Computed values

crystal; system; method; average Bader charge, before surface modification, on surface Hf atoms that receive 1 added F [e]; mean net atomic charge (Bader) after modification, surface Hf with 1 added F neighbours [e]; mean d(Hf–O) of intact back bonds, pre-modification, surface Hf receiving 1 added F [Å]; mean bond distance from surface Hf carrying 1 added F to its back-bonded O neighbors, intact bonds, after modification [Å]
monoclinic HfO2 (-111), hydroxylated to 2.3 terminal and 2.3 bridging OH per nm², with 3.1 HF adsorbed per nm²; 1.31 nm² cell; r²SCAN+rVV10; 2.71; 2.76; 2.117; 2.158